crystal & case & method & remark & C_Q(¹⁷O) [MHz] & η$_{Q}$ \\
\hline
amorphous InGaZnO$_{4}$ & O atom (of a hydroxyl; neighbours Zn at 2.02 Å (which has 5 O), Zn at 2.06 Å (5 O), In at 2.22 Å (6 O); H at 0.973 Å; 0.97 Å from the defect) at interstitial H (charge -1; as a hydroxyl; nearest metals Zn at 2.4 Å, Zn at 2.5 Å, Ga at 2.5 Å, Ga at 2.5 Å and In at 2.8 Å) & LAK on r²SCAN geometries & such values missed their lab check; a learned potential made the glass; metals trap two of the electrons, and in HSE06 such forms are almost never as stable as charge +1 & -5.75 & 0.38 \\